Simulation summary

MVS run on Ca2MoN3 (P-1), (001) surface, 11.8 Å film finished: E_vac − E_VBM = 4.20 eV
mBEEF run on K2CdSnS4 (C2), (100) surface, 10.6 Å film finished: E_vac − E_VBM = 6.11 eV
sX-LDA run on AlAsInP(0 1 0) (Cm), 10.2 Å film finished: E_vac − E_VBM = 5.73 eV
DFT-PBEsol run on Bi2MgSr2(1 0 0) (Cmc21), 4.9 Å film finished: E_vac − E_VBM = 3.88 eV
DFT (r2SCAN) run on PtPdTe2Se2 (P21/c), (010) surface, 6.5 Å film finished: E_vac − E_VBM = 5.33 eV
hybrid DFT (HSE06) run on Cl6RbV(0 1 0) (C2/m), 13.8 Å film finished: E_vac − E_VBM = 8.09 eV
DFT-PBEsol run on GaInP2(11-20) (R-3m), 8.0 Å film finished: E_vac − E_VBM = 4.99 eV
DFT (LDA) run on I2Se2Zr, sheet finished: E_vac − E_VBM = 6.00 eV
DFT (r2SCAN) run on Y2NiF8 (C2/m), (110) surface, 5.5 Å film finished: E_vac − E_VBM = 5.56 eV
DFT-PBEsol run on AgScSrTe3(0 0 1) (P21/m), 9.5 Å film finished: E_vac − E_VBM = 5.05 eV
DFT-PBEsol run on Cd3S3Te2Zn2(1 0 0) (I-4m2), 8.4 Å film finished: E_vac − E_VBM = 5.17 eV
TASK run on In2Po5 (C2/m), sheet, 2 layers finished: E_vac − E_VBM = 4.67 eV